Simulation summary

monoclinic HfNbTi2O8 in Pm, monoclinic, +3.6% shear, axes [100] and [010] by PBE (remark: doubtful) -> N(E) within ~0.4 eV of E_F 0.333 states/eV per atom, near-E_F spin polarization 37.11 %
tetragonal ordered W0.5Mo0.5O3 in P4/mmm, tetragonal by PET-OMat-S (machine-learned potential) -> minimum optical phonon frequency ω_min at the Γ point (imaginary modes negative) -319.2 cm-1
rhombohedral ScInGa2O6 in R3, rhombohedral by SevenNet-l3i5 (machine-learned potential) -> second-order elastic constant C44 58.57 GPa, Poisson's ratio (Hill) 0.319, longitudinal sound speed in the polycrystalline material 6.526 km/s, transverse wave speed c_T in a polycrystalline solid 3.364 km/s, θ_D^el 500.4 K
Sn4S2Se3Te3 in P3m1, on the lattice of Pt4S2Se3Te3 by r2SCAN+rVV10 -> N(E) within ~0.4 eV of E_F 0.269 states/eV per atom
VWO5 in I4mm by PBEsol -> N(E) within ~0.2 eV of E_F 0.312 states/eV per atom
tetragonal ordered Sn0.5Si0.5C in P-4m2, tetragonal by PBEsol -> electron effective mass m* 0.29 m_0
tetragonal Gd2Co2AlAs in P4mm, tetragonal by PET-OMat-S (machine-learned potential) (remark: without LO-TO splitting) -> maximum zone-center phonon frequency (no LO-TO splitting) 326 cm-1
CoNi7Si4 in P-3m1 by MACE-MPA-0 (machine-learned potential) -> atomic volume 10.9 Å3/atom
trigonal TiSiO4 in P-3m1, trigonal, 8 GPa by GLLB-SC -> hole eff. mass (directional harmonic avg.) 1.480 m_0
AuCu3Sn4 in C2/m, -0.75% biaxial strain in the (001) plane by PBE -> atomic volume 20.8 Å3/atom
trigonal ordered BiTe0.5Se0.5 in P3m1, trigonal, -3% [1-100] uniaxial strain by GFN1-xTB (tight binding) -> atomic volume 28.6 Å3/atom
tetragonal Cu2InAlSe4 in I-4, tetragonal, uniaxially strained by +3% along [100], zero transverse strain by PBEsol -> mean NN distance 2.448 Å, shortest center-to-vertex distance in the Se coordination polyhedron 2.416 Å, maximum distance from Se to its first-shell neighbors 2.628 Å